Simulation summary

At the r2SCAN+U level, MgMn₂(BO₃)₂ [P2₁2₁2, no. 18] shows a maximum altermagnetic splitting ΔE_max of 0.36 eV, an avg. altermagnetic splitting ΔE_avg of 0.076 eV and an altermagnetic (AM) stabilisation energy ΔE = min(E_non-AM) − min(EAM) of 0.5 meV per magnetic atom.

According to r²SCAN, SrCuF5 [C2/c] has a maximum altermagnetic splitting ΔE_max of 0.11 eV, an avg. altermagnetic splitting ΔE_avg of 0.023 eV and an altermagnetic (AM) stabilisation energy ΔE = min(E_non-AM) − min(EAM) of 0.1 meV per magnetic atom.

According to r²SCAN, RbMn2AsPo [I4mm] has a maximum altermagnetic splitting ΔE_max of 0.74 eV, an avg. altermagnetic splitting ΔE_avg of 0.268 eV and an altermagnetic (AM) stabilisation energy ΔE = min(E_non-AM) − min(EAM) of 2.0 meV per magnetic atom.

At the r2SCAN+rVV10 level, barium monoferrite [P6₃22, no. 182] shows a maximum altermagnetic splitting ΔE_max of 0.04 eV and an altermagnetic (AM) stabilisation energy ΔE = min(E_non-AM) − min(EAM) of 102.1 meV per magnetic atom.

According to r2SCAN+U, NiSnF4 [Fdd2] has a maximum altermagnetic splitting ΔE_max of 0.16 eV, an avg. altermagnetic splitting ΔE_avg of 0.041 eV and an altermagnetic (AM) stabilisation energy ΔE = min(E_non-AM) − min(EAM) of 8.3 meV per magnetic atom.

According to r2SCAN+U, CoFeO(PO₄) [C2/c, no. 15] has a maximum altermagnetic splitting ΔE_max of 0.47 eV and an avg. altermagnetic splitting ΔE_avg of 0.093 eV.

At the r²SCAN level, iron(III) oxyhydroxide [I4₁md, no. 109] shows a maximum altermagnetic splitting ΔE_max of 0.37 eV, an avg. altermagnetic splitting ΔE_avg of 0.066 eV and an altermagnetic (AM) stabilisation energy ΔE = min(E_non-AM) − min(EAM) of 10.4 meV per magnetic atom.

At the r2SCAN+U+rVV10 level, Mn₂CrCl₆ [Pnnm, no. 58] shows a maximum altermagnetic splitting ΔE_max of 0.28 eV, an avg. altermagnetic splitting ΔE_avg of 0.107 eV and an altermagnetic (AM) stabilisation energy ΔE = min(E_non-AM) − min(EAM) of 8.1 meV per magnetic atom.